Within rev-vdW-DF2, TaCl4 adsorbed on N-terminated ε-TaN(10-11) is found to have a d$_{min}$(Ta–N), adsorbate Ta to surface N of 2.09 Å, a d$_{min}$(Ta_ads-Ta_surf) of 2.65 Å, a d$_{min}$(Cl–Ta), adsorbate Cl to surface Ta of 2.48 Å and a max. Ta-Cl bond length (adsorbate) of 2.72 Å.
TaCl$_{5}$ on AlN(0001) terminated by a 3:1 mix of NH$_{2}$ and NH$_{3}$ on the top Al atoms (1.00 intact molecules per nm²) was studied in r2SCAN+rVV10 (remark: the slab has an unscreened polarization field), where its d$_{min}$(Ta_ads-N_surf) equals 3.05 Å, its shortest H···Cl hydrogen-bond distance (surface N-H donor) equals 2.59 Å and its largest change in Ta-Cl bond length on adsorption equals 0.064 Å.
Ta(NMe2)5 adsorbed on bare TiN(100) (0.86 intact molecules per nm²) was studied in rev-vdW-DF2, where its d$_{min}$(Ta_ads-N_surf) equals 2.23 Å.